Simulation summary

[DFT (PBEsol)] CrRu5Al4 (P4/mmm): lowest optical phonon frequency at Γ (imaginary shown as negative) = 87.41 cm^-1
[rVV10] In4Se3S (P2/m): lowest optical phonon frequency at Γ (imaginary shown as negative) = 16.63 cm^-1
[DFT (PBEsol)] Sc2HfIr3 (P4/mmm): lowest optical phonon frequency at Γ (imaginary shown as negative) = 70.65 cm^-1
[DFT (PBEsol)] SrCa4S5 (C2/m): lowest optical phonon frequency at Γ (imaginary shown as negative) = 101.5 cm^-1
[PET-OMat-S (machine-learned potential)] BaFe2H6 (P6/mmm): lowest optical phonon frequency at Γ (imaginary shown as negative) = 87.97 cm^-1
[DFT (PBEsol)] Mg4ScRh5 (P4/mmm): lowest optical phonon frequency at Γ (imaginary shown as negative) = 66.52 cm^-1
[PET-MAD-S 1.6 (machine-learned potential)] Ca4Ag2InGa (R-3m): lowest optical phonon frequency at Γ (imaginary shown as negative) = 54.44 cm^-1
[DFT (PBEsol)] LiTaO2 (P6_3/mmc): lowest optical phonon frequency at Γ (imaginary shown as negative) = 53.45 cm^-1, average ε∞ = 7.718, mean long-wavelength refractive index = 2.778